Crystal  Functional  Remark  Formation energy w.r.t. CH4(g) + H2(g) [eV]
cyclo[C(CH3)CH2CH2CHCH] adsorbed on Rh(100)  r²SCAN+rVV10//rev-vdW-DF2  the same calculation in rev-vdW-DF2 missed its lab check  4.14